Simulation summary

BiCuZrS4 (Imma, #74), electron carriers | HSE06+SOC | largest ratio of power factor to scattering time at 300 K with a thermopower of at least 100 μV/K in magnitude: 3.3 ×10¹⁰ W/(m K² s)